DFT results

Q: What does PBEsol give for AgZnGaS₃ in Cm (remark: doubtful)?
A: The harmonic mean of the directional hole effective masses is 1.052 m_0.

Task: estimate the optB88-vdW result for C5H3BrN2O2 in P1 (at 4 GPa).
Answer: harmonic mean of the directional hole effective masses 1.505 m_0

Q: What does optPBE-vdW give for BaSrBi4O12 in C2/m (-1.6% biaxial strain in the (001) plane) (remark: doubtful)?
A: The harmonic mean of the directional hole effective masses is 4.141 m_0.

Task: estimate the r2SCAN result for Sr₃NbN₃ in Cmcm (remark: doubtful).
Answer: harmonic mean of the directional hole effective masses 1.304 m_0

Task: estimate the LAK result for CaIrO3-type MgGeO₃ (+1% biaxial strain in the (001) plane, other dimensions held).
Answer: harmonic mean of the directional hole effective masses 1.601 m_0, strain energy Es 2.275 meV/atom and average in-plane stress (σxx + σyy)/2 (tensile > 0) 4.447 GPa

Q: What does vdW-DF-C09 give for AgYF₄ in P4/mmm (remark: doubtful)?
A: The harmonic mean of the directional hole effective masses is 6.789 m_0.

Q: What does r2SCAN-L give for Ag₂CdSiSe₃Te in Cm (at 1 GPa)?
A: The harmonic mean of the directional hole effective masses is 0.902 m_0.

Q: What does vdW-DF-cx give for orthorhombic CdP₂ (at 3 GPa)?
A: The harmonic mean of the directional hole effective masses is 0.520 m_0.

Task: estimate the v2-sregTM result for C₈H₅FN₂O₆ in P1̄ (remark: doubtful).
Answer: harmonic mean of the directional hole effective masses 8.379 m_0

Q: What does r2SCAN give for CuFeBr₂I₂ in P1 (remark: doubtful)?
A: The harmonic mean of the directional hole effective masses is 1.833 m_0.

Task: estimate the PBEsol result for BeZn₄Se₄Te in R3m.
Answer: harmonic mean of the directional hole effective masses 0.291 m_0

Q: What does r2SCAN give for Mg₂SiS₄ in P3̄m1 (-1% uniaxial strain along [11-20])?
A: The harmonic mean of the directional hole effective masses is 1.621 m_0, the strain energy Es is 0.431 meV/atom and the uniaxial tensile stress (negative in compression) is -0.664 GPa.